DFT (PBE) run on C16 Zr2Ni (I4/mcm) finished: density of electronic states g(E) within roughly 0.4 eV on either side of the Fermi level = 1.172 states/eV per atom
DFT (PBE) run on tantalum molybdenum chromium nitride Ta3Mo2CrN6 (P3m1, #156) finished: density of electronic states g(E) within roughly 0.4 eV on either side of the Fermi level = 0.437 states/eV per atom
rSCAN run on tantalum tungsten oxide TaWO4 (Pmmm, #47) finished: density of electronic states g(E) within roughly 0.4 eV on either side of the Fermi level = 0.392 states/eV per atom
DFT-LDA run on Ge3C (P3m1, #156) finished: density of electronic states g(E) within roughly 0.4 eV on either side of the Fermi level = 0.210 states/eV per atom
r2SCAN meta-GGA run on titanium nickel silicide TiNiSi2 (Pmmm, #47), point defect Co_Ni, 1 in 8 finished: density of electronic states g(E) within roughly 0.4 eV on either side of the Fermi level = 0.495 states/eV per atom
PW91 run on Ta-Zn compound Ta4Zn5 (I4/mmm, #139), point defect Ag_Zn (12-fold site), 20% Ag finished: density of electronic states g(E) within roughly 0.4 eV on either side of the Fermi level = 0.539 states/eV per atom
DFT (PBEsol) run on NbSiC2 (P3m1, #156), point defect N_C (site 1 of 6), 16.7% N (remark: doubtful) finished: density of electronic states g(E) within roughly 0.4 eV on either side of the Fermi level = 0.268 states/eV per atom
DFT (PBE) run on LaNiBN (P4/nmm, #129) finished: density of electronic states g(E) within roughly 0.4 eV on either side of the Fermi level = 0.430 states/eV per atom